formula & case & functional & remark & result \\
\hline
a-InZnO (In:Zn = 1:2) & O atom (neighbours Zn at 1.95 Å (which has 4 O), Zn at 1.99 Å (3 O), In at 2.11 Å (5 O), In at 2.34 Å (6 O); 2.7 Å from the defect) at an O vacancy holding two H (charge 0; as two H on metals; the missing O was bonded to 1 In and 3 Zn; nearest metals Zn at 1.9 Å, Zn at 2.0 Å, In at 2.1 Å, Zn at 2.7 Å and Zn at 2.9 Å) & DFT-r2SCAN & such values missed their lab check; a learned potential made the glass & quadrupole coupling C_Q of ¹⁷O 1.64 MHz; field-gradient asymmetry η 0.07 \\
a-GaZnO (Ga:Zn = 1:2) & O atom (bonded to 2 Ga and 1 Zn; 2.72 Å from the defect) at an O vacancy with one H 2.1 Å away (charge +1; as H on metal; the missing O was bonded to 3 Ga; the metals nearest to the vacant site are Ga at 1.9 Å, Ga at 2.2 Å, Ga at 2.4 Å, Zn at 2.6 Å and Zn at 2.7 Å) & LAK on r²SCAN geometries & such values missed their lab check; a learned potential made the glass; the sign means little, as η is near 1 & quadrupole coupling C_Q of ¹⁷O 5.06 MHz \\
a-InGaO (In:Ga = 1:2) & O atom (bonded to 1 In and 2 Ga at 1.82 to 2.33 Å), defect-free, melt-quenched sample 8 & LAK on r²SCAN geometries & such values missed their lab check; a learned potential made the glass & quadrupole coupling C_Q of ¹⁷O 5.73 MHz \\
In-Ga-Zn oxide (amorphous, 3:2:1 metal atomic ratio) & O atom (bonded to 2 Ga and 1 Zn; 3.22 Å from the defect) at an O vacancy (charge 0; the missing O was bonded to 2 In, 1 Ga and 1 Zn; nearest metals In at 1.7 Å, Ga at 1.8 Å, Zn at 2.2 Å, In at 2.4 Å and In at 3.4 Å) & DFT-r2SCAN & such values missed their lab check; a learned potential made the glass & quadrupole coupling C_Q of ¹⁷O 4.68 MHz; field-gradient asymmetry η 0.30 \\
amorphous Ga2O3 & O atom (of a hydroxyl; neighbours Ga at 1.86 Å (which has 4 O), Ga at 1.91 Å (5 O); H at 0.991 Å; 0.99 Å from the defect) at interstitial H (charge -1; as a hydroxyl; nearest metals Ga at 2.5 Å, Ga at 2.5 Å, Ga at 2.7 Å, Ga at 3.2 Å and Ga at 3.2 Å) & DFT-r2SCAN & such values missed their lab check; a learned potential made the glass; metals trap two of the electrons & quadrupole coupling C_Q of ¹⁷O 7.03 MHz; field-gradient asymmetry η 0.79 \\
In-Ga-Zn oxide (amorphous, 1:1:4 metal atomic ratio) & O atom (bonded to 2 In and 2 Zn at 1.93 to 2.52 Å), defect-free, melt-quenched sample 6 & LAK on r²SCAN geometries & such values missed their lab check; a learned potential made the glass & quadrupole coupling C_Q of ¹⁷O 2.01 MHz \\
In-Ga-Zn oxide (amorphous, 3:1:1 metal atomic ratio) & O atom (bonded to 4 In; 2.53 Å from the defect) at an O vacancy with one H 3.4 Å away (charge -1; as H on metal; the missing O was bonded to 2 In, 1 Ga and 1 Zn; the metals nearest to the vacant site are In at 1.9 Å, In at 1.9 Å, In at 2.5 Å, Zn at 2.5 Å and Ga at 3.3 Å) & HSE06 on r²SCAN geometries & such values missed their lab check; a learned potential made the glass; metals trap two of the electrons, and in HSE06 such forms are almost never as stable as charge +1 & quadrupole coupling C_Q of ¹⁷O -3.87 MHz \\
InGaZnO$_4$ quenched into the amorphous state at 3 K ps⁻¹ & O atom (bonded to 1 In, 1 Ga and 2 Zn; 2.79 Å from the defect) at an O vacancy holding one H (charge -1; as H on metal; the missing O was bonded to 2 Ga and 2 Zn; nearest metals Ga at 1.6 Å, Zn at 1.7 Å, Zn at 2.0 Å, Ga at 2.5 Å and Zn at 3.4 Å) & HSE06 on r²SCAN geometries & such values missed their lab check; a learned potential made the glass; it may ionize in a larger cell; metals trap two of the electrons, and in HSE06 such forms are almost never as stable as charge +1; the sign means little, as η is near 1 & quadrupole coupling C_Q of ¹⁷O 2.68 MHz \\
In-Ga-Zn oxide (amorphous, 2:1:3 metal atomic ratio) & O atom (bonded to 2 Ga and 1 Zn; 3.01 Å from the defect) at an O vacancy (charge +2; the missing O was bonded to 2 In and 2 Zn; nearest metals In at 2.3 Å, In at 2.6 Å, Zn at 2.7 Å, Zn at 3.0 Å and Zn at 3.1 Å) & LAK on r²SCAN geometries & such values missed their lab check; a learned potential made the glass & quadrupole coupling C_Q of ¹⁷O 4.39 MHz \\
a-InGaO (In:Ga = 2:1) & O atom (bonded to 1 In and 2 Ga; 2.95 Å from the defect) at an O vacancy holding two H (charge +2; as one H on metal and a hydroxyl; the missing O was bonded to 1 In and 2 Ga; nearest metals Ga at 1.8 Å, Ga at 2.0 Å, In at 2.6 Å, In at 3.3 Å and In at 3.3 Å) & DFT-r2SCAN & such values missed their lab check; a learned potential made the glass; includes a lasting rearrangement of the glass & quadrupole coupling C_Q of ¹⁷O 5.05 MHz; field-gradient asymmetry η 0.57 \\
a-GaZnO (Ga:Zn = 2:1) & O atom (bonded to 2 Ga; to 2 Ga and 1 Zn without the defect; 1.68 Å from the defect) at interstitial H (charge +1; as a hydroxyl; nearest metals Ga at 2.3 Å, Ga at 2.4 Å, Ga at 2.6 Å, Ga at 3.3 Å and Ga at 3.3 Å) & HSE06 on r²SCAN geometries & such values missed their lab check; a learned potential made the glass & quadrupole coupling C_Q of ¹⁷O -5.17 MHz \\
a-InGaO (In:Ga = 1:1) & O atom (bonded to 1 In and 2 Ga; 3.84 Å from the defect) at interstitial H (charge -1; as a hydroxyl; nearest metals Ga at 2.4 Å, Ga at 2.6 Å, Ga at 2.6 Å, In at 2.7 Å and In at 3.4 Å) & HSE06 on r²SCAN geometries & such values missed their lab check; a learned potential made the glass; metals trap two of the electrons, and in HSE06 such forms are almost never as stable as charge +1 & quadrupole coupling C_Q of ¹⁷O 5.09 MHz \\